DFT results

| crystal | system | functional | average N–O bond length over 2 bonds to the defect N [Å] | total spin magnetic moment [Bohr magnetons] |
|---|---|---|---|---|
| monoclinic HfO$_2$ | Ca incorporated on the Hf sublattice neighboring N incorporated on the O sublattice, net charge +2, oxygen site of coordination number 3, defect symmetry C1 | r2SCAN | 1.368 | 1 |